Calculated properties

Within r²SCAN + SOC, orthorhombic Cs2FeSe2 [Ibam, No. 72] is found to have a magnetocrystalline anisotropy constant of 0.14 MJ/m³, an E_MCA of 0.15 meV per magnetic atom, an anisotropy field B_a of 1.3 T, a magnetic hardness parameter √(K/(μ₀M_s²)) of 1.56, a theoretical limit of the magnetic energy product (BH)_max of 15 kJ/m³ and a spin magnetization μ₀M of 0.27 T. FeNi2CuN [P4/mmm] was studied in DFT-r2SCAN, where its Fe 3d contribution to N(E_F) in states per eV per Fe atom equals 0.51, its Ni 3d contribution to N(E_F) in states per eV per Ni atom equals 0.76, its Cu 3d contribution to N(E_F) in states per eV per Cu atom equals 0.13 and its N 2p contribution to N(E_F) in states per eV per N atom equals 0.16. Within r²SCAN+rVV10 shifted to the HSE06 gap, Th2H2TeS2 [R-3m] is found to have a n(0) of 2.73, an electronic contribution to the dielectric constant of 7.48, an index of refraction at 589 nm of 2.95, an optical birefringence (λ → ∞) of 0.050, a birefringence value (Δn) at λ = 589 nm of 0.036 and an Abbe number of 10. Within r²SCAN+rVV10, Ag2Sb3Te3Se2 [I4/mmm] is found to have a wavelength at the reflectance minimum of 420 nm and a dip reflectance of 66 %. Within DFT-r2SCAN, rhombohedral Ni2PtGe4 [R-3m, No. 166] is found to have an ε_1 at 633 nm of -1.1 and an imaginary permittivity ε″ at 633 nm of 17. Within DFT-r2SCAN, Nb2Co2GaSb [I-42d] is found to have a calculated E_g^dir of 0.98 eV and a calculated band gap in the presence of spin-orbit coupling of 0.96 eV. Within DFT-r2SCAN, tetragonal SmCo4B4 [P42/n, No. 86] (remark: metallic, and in good metals electrons carry most of the heat) is found to have a ratio of bulk modulus to shear modulus of 1.73, a speed of longitudinal sound waves of 6.86 km s⁻¹, a S-wave velocity V_S of 3.92 km s⁻¹, a Debye sound velocity v_D of 4.36 km s⁻¹, a θ_D of 598 K and a minimal lattice thermal conductivity (k_min) of 1.7 W/(m·K). monoclinic Ti2CoSi2 [C2/m, No. 12] was studied in DFT-r2SCAN (remark: metallic, and in good metals electrons carry most of the heat), where its ratio of bulk modulus to shear modulus equals 1.68, its speed of longitudinal sound waves equals 7.69 km s⁻¹, its S-wave velocity V_S equals 4.43 km s⁻¹, its Debye sound velocity v_D equals 4.92 km s⁻¹, its θ_D equals 611 K and its minimal lattice thermal conductivity (k_min) equals 1.6 W/(m·K). Within DFT-HSE06, rhombohedral Tl4SmDy3S8 [R-3m, No. 166] (remark: 4f levels left out) is found to have a calculated band gap in the presence of spin-orbit coupling of 1.91 eV. Within DFT-r2SCAN, IrPtGa2 [P4/mmm] is found to have an ε_1 at 633 nm of -2.7 and an imaginary permittivity ε″ at 633 nm of 15. orthorhombic Ta3Ir5 [Cmmm, No. 65] was studied in DFT-r2SCAN, where its mean Bader basin volume V_Bader of Ta equals 12.1 Å^3 and its mean Bader basin volume V_Bader of Ir equals 17.4 Å^3. tetragonal Rb2TlVSe4 [I-42m, No. 121] was studied in r²SCAN+rVV10, where its V/N equals 32 Å³/atom.